DFT (r2SCAN) run on ZnIn2S4 in I-42m finished: conduction-band density-of-states effective mass = 0.22 m0, conduction band effective density of states Nc at 300 K = 2.5e+18 cm⁻³, spacing of the two lowest CBs = 1.65 eV, hole mass = 1.0 m0, effective hole mass for density of states calculations = 2.1 m0, effective density of states in the valence band at 300 K = 7.8e+19 cm⁻³
DFT (r2SCAN) run on monoclinic Sr₂Cu(AsO₄)₂ in No. 12 finished: conduction-band density-of-states effective mass = 11 m0, conduction band effective density of states Nc at 300 K = 8.8e+20 cm⁻³, energy difference from the first conduction band to the next with the same spin = 1.71 eV, hole mass = 12 m0, effective hole mass for density of states calculations = 9.2 m0, effective density of states in the valence band at 300 K = 7e+20 cm⁻³
r2SCAN+rVV10 run on KNdS2 in R-3m finished: conduction-band density-of-states effective mass = 1.4 m0, conduction band effective density of states Nc at 300 K = 4.1e+19 cm⁻³, spacing of the two lowest CBs = 2.48 eV, hole mass = 0.93 m0, effective hole mass for density of states calculations = 1.7 m0, effective density of states in the valence band at 300 K = 5.7e+19 cm⁻³
r2SCAN+rVV10 run on triclinic C₃₀H₂₂F₁₀N₂O₄ in No. 2 finished: conduction-band density-of-states effective mass = 9.4 m0, conduction band effective density of states Nc at 300 K = 7.3e+20 cm⁻³, spacing of the two lowest CBs = 1.15 eV, hole mass = 27 m0, effective hole mass for density of states calculations = 16 m0, effective density of states in the valence band at 300 K = 1.6e+21 cm⁻³
r2SCAN+rVV10 run on orthorhombic BaSrMgAsP in No. 36 finished: conduction-band density-of-states effective mass = 0.50 m0, conduction band effective density of states Nc at 300 K = 8.8e+18 cm⁻³, spacing of the two lowest CBs = 0.80 eV, hole mass = 0.90 m0, effective hole mass for density of states calculations = 0.98 m0, effective density of states in the valence band at 300 K = 2.4e+19 cm⁻³
r2SCAN+U run on ZnAlVO4 in Imma finished: conduction-band density-of-states effective mass = 5.4 m0, conduction band effective density of states Nc at 300 K = 3.1e+20 cm⁻³, energy difference from the first conduction band to the next with the same spin = 0.71 eV, hole mass = 10 m0, effective hole mass for density of states calculations = 12 m0, effective density of states in the valence band at 300 K = 9.8e+20 cm⁻³
DFT (r2SCAN) run on monoclinic Cs₂Rb₃UO₆ in No. 12 finished: conduction-band density-of-states effective mass = 3.7 m0, conduction band effective density of states Nc at 300 K = 1.8e+20 cm⁻³, energy difference from the first conduction band to the next with the same spin = 2.50 eV, energy distance to the bottom of the conduction band of opposite spin = 2.42 eV, hole mass = 4.1 m0, effective hole mass for density of states calculations = 5.1 m0
r2SCAN+rVV10 run on C32H18F4 in P-1 finished: conduction-band density-of-states effective mass = 6.0 m0, conduction band effective density of states Nc at 300 K = 3.7e+20 cm⁻³, spacing of the two lowest CBs = 0.46 eV, hole mass = 1.9 m0, effective hole mass for density of states calculations = 3.2 m0, effective density of states in the valence band at 300 K = 1.4e+20 cm⁻³
DFT (r2SCAN) run on trigonal TlCr(SeO₄)₂ in No. 147 finished: conduction-band density-of-states effective mass = 4.2 m0, conduction band effective density of states Nc at 300 K = 2.2e+20 cm⁻³, energy difference from the first conduction band to the next with the same spin = 0.02 eV, hole mass = 21 m0, effective hole mass for density of states calculations = 12 m0, effective density of states in the valence band at 300 K = 1e+21 cm⁻³
r2SCAN+rVV10 run on trigonal Ac₂TeSe₂ in No. 164 finished: conduction-band density-of-states effective mass = 0.96 m0, conduction band effective density of states Nc at 300 K = 2.3e+19 cm⁻³, spacing of the two lowest CBs = 1.08 eV, hole mass = 0.54 m0, effective hole mass for density of states calculations = 0.51 m0, effective density of states in the valence band at 300 K = 9.2e+18 cm⁻³
r2SCAN+rVV10 run on triclinic C₁₁H₁₅CuN₃O₅ in No. 2 finished: conduction-band density-of-states effective mass = 16 m0, conduction band effective density of states Nc at 300 K = 1.5e+21 cm⁻³, energy difference from the first conduction band to the next with the same spin = 0.00 eV, energy distance to the bottom of the conduction band of opposite spin = 0.76 eV, hole mass = 28 m0, effective hole mass for density of states calculations = 12 m0
DFT (r2SCAN) run on Cu2FeSnS4 in I-42m finished: conduction-band density-of-states effective mass = 1.9 m0, conduction band effective density of states Nc at 300 K = 6.5e+19 cm⁻³, energy difference from the first conduction band to the next with the same spin = 0.13 eV, hole mass = 1.5 m0, effective hole mass for density of states calculations = 3.6 m0, effective density of states in the valence band at 300 K = 1.7e+20 cm⁻³